| Compound | Space group | Case | Method | Remark | Result |
|---|---|---|---|---|---|
| calcium rhodium boride (Ca2Rh5B4) | Fmmm | crystal structure from r²SCAN, cell edges a, b, c in order of increasing length | DFT-r2SCAN | - | product ρλ of resistivity and mean free path (constant mean free path, along a) 18.0 ×10⁻¹⁶ Ω m²; product ρλ of resistivity and mean free path (constant mean free path, along b) 19.6 ×10⁻¹⁶ Ω m²; product ρλ of resistivity and mean free path (constant mean free path, along c) 16.5 ×10⁻¹⁶ Ω m²; product ρλ of resistivity and mean free path (constant mean free path, from the conductivity's mean over directions) 17.9 ×10⁻¹⁶ Ω m² |
| YIrSn | Pnma | r2SCAN structure, axes b < a < c | DFT-r2SCAN | - | product ρλ of resistivity and mean free path (constant mean free path, along a) 13.0 ×10⁻¹⁶ Ω m²; product ρλ of resistivity and mean free path (constant mean free path, along b) 16.0 ×10⁻¹⁶ Ω m²; product ρλ of resistivity and mean free path (constant mean free path, along c) 30.5 ×10⁻¹⁶ Ω m²; product ρλ of resistivity and mean free path (constant mean free path, from the conductivity's mean over directions) 17.4 ×10⁻¹⁶ Ω m² |
| Nb-Be compound NbBe3 | R-3m | r2SCAN lattice parameters and atomic positions | LAK | - | product ρλ of resistivity and mean free path (constant mean free path, along a) 17.7 ×10⁻¹⁶ Ω m²; product ρλ of resistivity and mean free path (constant mean free path, along c) 24.1 ×10⁻¹⁶ Ω m²; product ρλ of resistivity and mean free path (constant mean free path, from the conductivity's mean over directions) 19.4 ×10⁻¹⁶ Ω m² |
| Ca-Cu-In compound CaCu4In | F-43m | - | LAK | not checked against measurements | product ρλ of resistivity and mean free path (constant mean free path) 11.9 ×10⁻¹⁶ Ω m² |
| half-Heusler MgCuSn | - | - | TASK | not checked against measurements | product ρλ of resistivity and mean free path (constant mean free path) 10.7 ×10⁻¹⁶ Ω m² |
| Chevrel phase LuMo6S8 | - | r2SCAN lattice parameters and atomic positions | LAK | - | product ρλ of resistivity and mean free path (constant mean free path, along a) 109 ×10⁻¹⁶ Ω m²; product ρλ of resistivity and mean free path (constant mean free path, along c) 22.5 ×10⁻¹⁶ Ω m²; product ρλ of resistivity and mean free path (constant mean free path, from the conductivity's mean over directions) 47.7 ×10⁻¹⁶ Ω m² |
| Nb-Rh compound NbRh3 | Pm-3m | - | TASK | not checked against measurements | product ρλ of resistivity and mean free path (constant mean free path) 9.01 ×10⁻¹⁶ Ω m² |
| lutetium nickel silicide (Lu3Ni6Si2) | Im-3m | r2SCAN lattice parameters and atomic positions | DFT-PBEsol | - | product ρλ of resistivity and mean free path (constant mean free path) 41.8 ×10⁻¹⁶ Ω m² |
| K-In compound KIn4 | I4/mmm | r2SCAN lattice parameters and atomic positions | DFT-r2SCAN | - | product ρλ of resistivity and mean free path (constant mean free path, along a) 17.7 ×10⁻¹⁶ Ω m²; product ρλ of resistivity and mean free path (constant mean free path, along c) 61.5 ×10⁻¹⁶ Ω m²; product ρλ of resistivity and mean free path (constant mean free path, from the conductivity's mean over directions) 23.2 ×10⁻¹⁶ Ω m² |
| insizwaite (platinum dibismuthide) | - | r2SCAN lattice parameters and atomic positions | DFT-PBEsol | without dispersion, so weakly bound layers or chains may lie too far apart | product ρλ of resistivity and mean free path (constant mean free path) 26.7 ×10⁻¹⁶ Ω m² |
| B2 RuGa | Pm-3m | - | LAK | not checked against measurements | product ρλ of resistivity and mean free path (constant mean free path) 5.86 ×10⁻¹⁶ Ω m² |
| YAgSi | P-62m | r2SCAN structure | DFT-HSE06 | - | product ρλ of resistivity and mean free path (constant mean free path, along a) 191 ×10⁻¹⁶ Ω m²; product ρλ of resistivity and mean free path (constant mean free path, along c) 65.5 ×10⁻¹⁶ Ω m²; product ρλ of resistivity and mean free path (constant mean free path, from the conductivity's mean over directions) 117 ×10⁻¹⁶ Ω m² |
| delta-tantalum mononitride | Fm-3m | r2SCAN lattice parameters and atomic positions | DFT-PBEsol | the lattice has imaginary phonons at 295 K in one or more functionals | product ρλ of resistivity and mean free path (constant mean free path) 4.63 ×10⁻¹⁶ Ω m² |
| nickel zinc antimonide (NiZnSb) | F-43m | - | TASK | not checked against measurements | product ρλ of resistivity and mean free path (constant mean free path) 9.88 ×10⁻¹⁶ Ω m² |
| Ti2PbC | P63/mmc | - | RPBE | not checked against measurements | product ρλ of resistivity and mean free path (constant mean free path, along a) 9.70 ×10⁻¹⁶ Ω m²; product ρλ of resistivity and mean free path (constant mean free path, along c) 40.2 ×10⁻¹⁶ Ω m²; product ρλ of resistivity and mean free path (constant mean free path, averaged over directions) 13.0 ×10⁻¹⁶ Ω m² |
| V2AlC MAX phase | P63/mmc | - | r2SCAN + spin-orbit coupling | not checked against measurements | product ρλ of resistivity and mean free path (constant mean free path, along a) 8.83 ×10⁻¹⁶ Ω m²; product ρλ of resistivity and mean free path (constant mean free path, along c) 31.9 ×10⁻¹⁶ Ω m²; product ρλ of resistivity and mean free path (constant mean free path, averaged over directions) 11.6 ×10⁻¹⁶ Ω m² |
| SrPtAs | P63/mmc | r2SCAN structure | DFT-r2SCAN | - | product ρλ of resistivity and mean free path (constant mean free path, along a) 10.7 ×10⁻¹⁶ Ω m²; product ρλ of resistivity and mean free path (constant mean free path, along c) 86.0 ×10⁻¹⁶ Ω m²; product ρλ of resistivity and mean free path (constant mean free path, from the conductivity's mean over directions) 15.1 ×10⁻¹⁶ Ω m² |
| Sr2Cu6P5 | I4/mmm | r2SCAN structure | r2SCAN + spin-orbit coupling | - | product ρλ of resistivity and mean free path (constant mean free path, along a) 27.8 ×10⁻¹⁶ Ω m²; product ρλ of resistivity and mean free path (constant mean free path, along c) 39.9 ×10⁻¹⁶ Ω m²; product ρλ of resistivity and mean free path (constant mean free path, from the conductivity's mean over directions) 30.9 ×10⁻¹⁶ Ω m² |
| Li-Ir-In compound LiIrIn2 | Fm-3m | - | LAK | not checked against measurements | product ρλ of resistivity and mean free path (constant mean free path) 9.77 ×10⁻¹⁶ Ω m² |
| Pt-Ga compound Pt2Ga3 | P-3m1 | r2SCAN lattice parameters and atomic positions | r2SCAN + spin-orbit coupling | - | product ρλ of resistivity and mean free path (constant mean free path, along a) 13.6 ×10⁻¹⁶ Ω m²; product ρλ of resistivity and mean free path (constant mean free path, along c) 27.6 ×10⁻¹⁶ Ω m²; product ρλ of resistivity and mean free path (constant mean free path, from the conductivity's mean over directions) 16.3 ×10⁻¹⁶ Ω m² |
| rock-salt tin antimonide | Fm-3m | r2SCAN lattice parameters and atomic positions | DFT-r2SCAN | without dispersion, so weakly bound layers or chains may lie too far apart | product ρλ of resistivity and mean free path (constant mean free path) 9.94 ×10⁻¹⁶ Ω m² |
| Y-Ag-Ga compound Y3Ag3Ga8 | Immm | crystal structure from r²SCAN, cell edges a, b, c in order of increasing length | r2SCAN + spin-orbit coupling | - | product ρλ of resistivity and mean free path (constant mean free path, along a) 27.9 ×10⁻¹⁶ Ω m²; product ρλ of resistivity and mean free path (constant mean free path, along b) 48.8 ×10⁻¹⁶ Ω m²; product ρλ of resistivity and mean free path (constant mean free path, along c) 29.7 ×10⁻¹⁶ Ω m²; product ρλ of resistivity and mean free path (constant mean free path, from the conductivity's mean over directions) 33.3 ×10⁻¹⁶ Ω m² |
| La3B2N4 | Immm | crystal structure from r²SCAN, cell edges a, b, c in order of increasing length | DFT-PBEsol | - | product ρλ of resistivity and mean free path (constant mean free path, along a) 35.2 ×10⁻¹⁶ Ω m²; product ρλ of resistivity and mean free path (constant mean free path, along b) 34.4 ×10⁻¹⁶ Ω m²; product ρλ of resistivity and mean free path (constant mean free path, along c) 69.4 ×10⁻¹⁶ Ω m²; product ρλ of resistivity and mean free path (constant mean free path, from the conductivity's mean over directions) 41.7 ×10⁻¹⁶ Ω m² |
| Y-Pd-Zn compound YPdZn | Pnma | relaxed using the r2SCAN functional, b the shortest axis and c the longest | LAK | - | product ρλ of resistivity and mean free path (constant mean free path, along a) 16.0 ×10⁻¹⁶ Ω m²; product ρλ of resistivity and mean free path (constant mean free path, along b) 10.1 ×10⁻¹⁶ Ω m²; product ρλ of resistivity and mean free path (constant mean free path, along c) 42.6 ×10⁻¹⁶ Ω m²; product ρλ of resistivity and mean free path (constant mean free path, from the conductivity's mean over directions) 16.2 ×10⁻¹⁶ Ω m² |